Simulation summary

We ran HSE06 on cubic Ag1 In1 Ir1 Mg1(110) in F-43m, no. 216 (9.1 Å film) (remark: doubtful: it includes the strain energy of another functional's geometry) and found that its specific surface energy is 1.06 J m⁻².
We ran MACE-MPA-0 (machine-learned potential) on tetragonal Co2 Cu1 Ta3 in P4/mmm, no. 123 and found that its V/N is 14.5 Å^3/atom.
We ran SevenNet-l3i5 (machine-learned potential) on V_Y^{×} in rhombohedral Ni4 Sc3 Y1 in R-3m, no. 166 (32-atom cell, from the pure elements) and found that its formation enthalpy is 2.59 eV.
We ran MGGAC on Sc_W in wolframite-type MgWO4 in P2/c, no. 13 (1 in 4) and found that its net magnetic moment of the simulation cell (spin only) is 3.006 μB and its largest atomic spin magnetic moment is 0.711 μB.
We ran GGA-PBEsol on Zn substituting for Al in HfRhAl in Pnma (1 in 8) and found that its substitutional energy is 0.66 eV.
When orthorhombic Ti3 V1(110) in Cmcm, no. 63 (10.8 Å film) is calculated with LDA (remark: doubtful: it includes the strain energy of another functional's geometry), the specific surface energy is 2.24 J m⁻².
We ran r2SCAN+D3(BJ) on monoclinic Mo1 S4 Te2 W2 in Cm, no. 8 and found that its average electron effective mass is 0.66 mₑ.
When a (101)-cut slab of Au1 Ta1 (about 8 Å thick ({221} on the underlying cubic axes), with Hg for the outermost Au) is calculated with HSE06, the calculated band gap is 0.00 eV.